{"formula": "LaCaTeSe", "sg": "#160", "xc": "DFT-PBEsol", "ρ(300 K) [μΩ cm]": 39.3}
{"formula": "Ag3Pd", "sg": "#221", "xc": "DFT-PBEsol", "ρ(300 K) [μΩ cm]": 2.0}
{"formula": "CaPdCuZn", "sg": "R3m", "xc": "DFT-PBEsol", "ρ(300 K) [μΩ cm]": 8.7}
{"formula": "NbWCN", "sg": "Amm2", "xc": "DFT-PBEsol", "ρ(300 K) [μΩ cm]": 14.8}
{"formula": "Cu3WNbTa", "sg": "#6", "xc": "DFT-PBEsol", "ρ(300 K) [μΩ cm]": 23.5}
{"formula": "GaZnAgTi", "sg": "#99", "xc": "DFT-PBEsol", "ρ(300 K) [μΩ cm]": 17.1}
{"formula": "rocksalt zirconium monophosphide", "xc": "DFT-r2SCAN", "remark": "doubtful: two programs disagree under PBEsol", "ρ(300 K) [μΩ cm]": 27.7}
{"formula": "Sc2S", "sg": "#194", "case": "at the lattice parameters of Sc2Se", "xc": "DFT-r2SCAN", "ρ(300 K) [μΩ cm]": 81.4}